Calculated properties

Within DFT (r2SCAN), NaBaTa2O6 in P4/mmm is found to have an energy of formation of -3.02 eV/atom.
Within r2SCAN+rVV10, MoPt in Amm2 (remark: doubtful: it includes the strain energy of another functional's geometry) is found to have an energy of formation of -0.28 eV/atom.
Within DFT (r2SCAN), Li2BiSbO4 in P2/m is found to have an energy of formation of -1.29 eV/atom.
YIrInGa4 in P4/mmm was studied in hybrid DFT (HSE06) (remark: doubtful: it includes the strain energy of another functional's geometry), where its energy of formation equals -0.63 eV/atom.
Within PET-OMAD-S (machine-learned potential), Ba2AgP in R-3m is found to have an energy of formation of -0.58 eV/atom.
Cd5ZnTeS3Se2 in Cm was studied in DFT-LDA (remark: doubtful: it includes the strain energy of another functional's geometry), where its energy of formation equals -0.56 eV/atom.
Within hybrid DFT (HSE06), ScRhZnAu in Pmmm (remark: doubtful: it includes the strain energy of another functional's geometry) is found to have an energy of formation of -0.73 eV/atom.
Pb2Sn2HgS5 in Cm was studied in hybrid DFT (HSE06), where its energy of formation equals -0.38 eV/atom.
HgAlSCl in P3m1 was studied in vdW-DF3-opt2, where its energy of formation equals -1.05 eV/atom.
Within optB88-vdW, MoNi2Al3 in P4/mmm is found to have an energy of formation of -0.47 eV/atom.
Ca3SnPb2Se6 in C2/m was studied in PET-MAD-S 1.6 (machine-learned potential), where its energy of formation equals -1.44 eV/atom.
Sn2Ge3Se2Te2S in Cm was studied in DFT-LDA (remark: doubtful: it includes the strain energy of another functional's geometry), where its energy of formation equals -0.22 eV/atom.
HgAs2 in Fmmm was studied in rev-vdW-DF2, where its energy of formation equals 0.27 eV/atom.
As measured, Na3P (Na3As type, P63/mmc) has a formation enthalpy of -32 kcal/mol, or -0.347 eV/atom. Within DFT (PBEsol), Na3P in P6/mmm is found to have an energy of formation of -0.26 eV/atom.
Rh2Sn3Pb in Fmm2 was studied in TPSS (remark: doubtful: it includes the strain energy of another functional's geometry), where its energy of formation equals -0.38 eV/atom.
Ta4Nb3 in P6/mmm was studied in PET-OMAD-S (machine-learned potential), where its energy of formation equals 0.13 eV/atom.
half-Heusler TaPtGa was studied in vdW-DF3-opt1, where its energy of formation equals -0.57 eV/atom.
AgTlSnCl6 in P312 was studied in DFT-LDA (remark: doubtful: it includes the strain energy of another functional's geometry), where its energy of formation equals -0.97 eV/atom.
Within r2SCAN+rVV10, ScIr2Pb in Fm-3m is found to have an energy of formation of -0.38 eV/atom.
Hf3ZrCN3 in Pmmm was studied in MACE-MPA-0 (machine-learned potential), where its energy of formation equals -1.65 eV/atom.
Rb2MgCl4 in I4/mmm was studied in DFT (r2SCAN), where its energy of formation equals -2.25 eV/atom.
Within MACE-MPA-0 (machine-learned potential), Al5P2AsSb2 in R3m is found to have an energy of formation of -0.35 eV/atom.
NbW in Fd-3m was studied in DFT (r2SCAN), where its energy of formation equals -0.06 eV/atom.
Sr2RhAg in P4/mmm was studied in hybrid DFT (HSE06), where its energy of formation equals -0.22 eV/atom.
MnCdCl2 in C2/m was studied in DFT (PBEsol), where its energy of formation equals -0.62 eV/atom.
ScTa3Zr2 in P-62m was studied in optB88-vdW (remark: doubtful: it includes the strain energy of another functional's geometry), where its energy of formation equals 0.22 eV/atom.
Ga3As2Sb in Cmc21 was studied in DFT-LDA (remark: doubtful: it includes the strain energy of another functional's geometry), where its energy of formation equals -0.23 eV/atom.
PdV2O6 in C2/m was studied in DFT (PBEsol), where its energy of formation equals -1.94 eV/atom.
Within hybrid DFT (HSE06), AgCdAsO4 in I-4 is found to have an energy of formation of -1.05 eV/atom.
Ge6Se5Te in C2/m was studied in DFT-LDA (remark: doubtful: it includes the strain energy of another functional's geometry), where its energy of formation equals -0.19 eV/atom.
Within optB88-vdW, AuPt2Sn in P4/mmm is found to have an energy of formation of -0.16 eV/atom.
Mg2Ge2PBiAs2 in C2 was studied in DFT (r2SCAN), where its energy of formation equals -0.25 eV/atom.